Computed values

r²SCAN run on H4 Pa2 Sn1 (space group I4/mcm, No. 140) finished: formation energy = -0.4 eV/atom
r²SCAN+rVV10 run on Bi2Sn3Se6 (space group C2/m) finished: formation energy = -0.4 eV/atom